Computed values

r2SCAN predicts that the point defect O(i) in orthorhombic Ti4Ni2P3 in Amm2 has a binding energy of one added O atom of 2.18 eV, a volume that one added O atom takes up of 8.8 Å³ and a change of the cell's net moment with one O atom added of 0.00 μB.
r2SCAN predicts that the point defect O(i) in monoclinic Hf5O2N5 in C2/m has a binding energy of one added O atom of 1.15 eV, a volume that one added O atom takes up of 11.1 Å³ and a change of the cell's net moment with one O atom added of 0.00 μB.
r2SCAN gives the point defect O(i) in fct CoPt a binding energy of one added O atom of -0.12 eV, a volume that one added O atom takes up of 10.3 Å³ and a change of the cell's net moment with one O atom added of 1.26 μB.
r2SCAN predicts that the point defect O(i) in rhombohedral Hf5Al2C3 in R-3m has a binding energy of one added O atom of 4.38 eV, a volume that one added O atom takes up of 7.3 Å³ and a change of the cell's net moment with one O atom added of 0.00 μB.
r2SCAN gives the point defect O(i) in monoclinic Ni7Si3 in C2/m a binding energy of one added O atom of 0.03 eV, a volume that one added O atom takes up of 9.5 Å³ and a change of the cell's net moment with one O atom added of 0.00 μB.
r2SCAN gives the point defect O(i) in rhombohedral Sc6IrO12 in R-3 a binding energy of one added O atom of -1.50 eV, a volume that one added O atom takes up of 9.7 Å³ and a change of the cell's net moment with one O atom added of 0.00 μB.
r2SCAN predicts that interstitial O in Zr3Ni6Al2 in Im-3m has a binding energy of one added O atom of 6.01 eV, a volume that one added O atom takes up of -3.0 Å³ and a change of the cell's net moment with one O atom added of 0.00 μB.
r2SCAN predicts that interstitial O in Ni13Pd2 in P-1 has a binding energy of one added O atom of 0.88 eV, a volume that one added O atom takes up of 11.8 Å³ and a change of the cell's net moment with one O atom added of 0.43 μB.